1. polar orthorhombic (Pca21) HfO2 with Gd on 6.25% of the cation sites and compensating vacancies on 1.56% of the O sites, (001) film at -3% biaxial strain, one quasi-random Hf30Gd2O63 cell, uniform polarization reversal with oxygen crossing the cation planes, through Pbcm: DFT-r2SCAN (remark: not checked against measurements) energy of the polarization-reversed state with respect to the starting state, for a fixed dopant arrangement 3.1 meV per formula unit, spontaneous polarisation along c, taken as half the switched charge 66.6 μC/cm²
2. HfO2:(Sr,W) in the polar Pca2₁ phase, on 3.12% and 3.12% of cation sites respectively, no applied stress, Hf30SrWO64 quasirandom supercell (one configuration), homogeneous reversal via polar-spacer layer interchange: r2SCAN+rVV10 (remark: not checked against measurements) energy of the polarization-reversed state with respect to the starting state, for a fixed dopant arrangement 0.9 meV per formula unit, spontaneous polarisation along c, taken as half the switched charge 53.1 μC/cm²
3. wurtzite BeO with Zn on 8.33% of the cation sites, stress-free, one quasi-random Be44Zn4O48 cell, uniform polarization reversal through the layered hexagonal structure: DFT-r2SCAN (remark: not checked against measurements) energy of the polarization-reversed state with respect to the starting state, for a fixed dopant arrangement 0.1 meV per formula unit
4. ZrO2:(Sr,W) in the polar Pca2₁ phase, on 6.25% and 6.25% of cation sites respectively, zero stress, single Zr28Sr2W2O64 SQS, homogeneous polarization switching via the tetragonal phase: r2SCAN+rVV10 (remark: not checked against measurements) energy of the polarization-reversed state with respect to the starting state, for a fixed dopant arrangement -12.0 meV per formula unit, spontaneous polarisation along c, taken as half the switched charge 50.6 μC/cm²
5. polar orthorhombic (Pca21) Hf0.5Zr0.5O2 with Lu on 6.25% of the cation sites and compensating vacancies on 1.56% of the O sites, (001) film, +2% biaxial strain, Hf15Zr15Lu2O63 SQS cell, homogeneous polarization switching via the tetragonal phase: DFT-PBEsol (remark: not checked against measurements; the tetragonal structure is no minimum here, so the path may pass by others) energy of the polarization-reversed state with respect to the starting state, for a fixed dopant arrangement 9.2 meV per formula unit, spontaneous polarisation along c, taken as half the switched charge 43.4 μC/cm²
6. Sn-doped polar orthorhombic HfO2 (Pca2₁) with Sn on 6.25% of cation sites, (001) film, +2% biaxial strain, Hf30Sn2O64 SQS cell, homogeneous polarization switching via the tetragonal phase: DFT (LDA) (remark: not checked against measurements; the tetragonal structure is no minimum here, so the path may pass by others) energy of the polarization-reversed state with respect to the starting state, for a fixed dopant arrangement 0.9 meV per formula unit, spontaneous polarisation along c, taken as half the switched charge 48.4 μC/cm²